Computed values

Task: estimate the DFT (r2SCAN) result for TaHfCSi [R3m].
Answer: volume 14.7 Å³/atom